Simulation summary

## hcp Co (P63/mmc), (0001) surface, 9.9 Å film
DFT-PBEsol results
magnetic moment per atom: 1.59 μB per atom

## Ni2SiO4 (No. 227)
DFT (LDA) results
remark: doubtful
magnetic moment per atom: 0.57 μB per atom

## Cu2Sb-type MnAlGe (No. 129)
DFT-r2SCAN results
magnetic moment per atom: 0.74 μB per atom
experiment: saturation moment per atom = 0.567 μB (Cu2Sb type, spontaneous moment)

## Fe2RhCo (Fm-3m), (110) surface, 8.2 Å film
DFT-PBEsol results
magnetic moment per atom: 2.16 μB per atom

## CrTiZrN3(010) surface (No. 44), 8.8 Å film
DFT-PBEsol results
magnetic moment per atom: 0.40 μB per atom

## Ni2Ag3(100) surface (No. 12), 7.6 Å film
DFT-PBEsol results
magnetic moment per atom: 0.06 μB per atom

## IrCo3Ni2(10-10) surface (No. 164), 8.8 Å film
vdW-DF-C09 results
magnetic moment per atom: 1.08 μB per atom

## Cs2IrCl6 (No. 225)
DFT-PBE results
magnetic moment per atom: 0.11 μB per atom

## RuFeCoSi (F-43m), (110) surface, 8.0 Å film
DFT (LDA) results
magnetic moment per atom: 0.99 μB per atom

## orthorhombic CrVO4(110) surface (No. 63), 13.9 Å film
DFT-PBE results
magnetic moment per atom: 0.50 μB per atom

## Pt3Zn2Ni (No. 12)
DFT-PBE results
magnetic moment per atom: 0.11 μB per atom

## Co2AgCu4(100) surface (No. 12), 10.5 Å film
DFT-r2SCAN results
magnetic moment per atom: 0.53 μB per atom

## Co2Sb (No. 129)
DFT (LDA) results
magnetic moment per atom: 0.41 μB per atom

## Fe2SeTe(100) surface (No. 59), 7.8 Å film
DFT-PBE results
magnetic moment per atom: 0.65 μB per atom

## MnZnTe2(001) surface (No. 58), 6.3 Å film
DFT-PBE results
magnetic moment per atom: 0.88 μB per atom

## La2NiS4(100) surface (No. 139), 11.7 Å film
PW91 results
magnetic moment per atom: 0.11 μB per atom